With r2SCAN+U, we obtain for NaCoF3 (#167) a ΔHf of -2.61 eV/atom.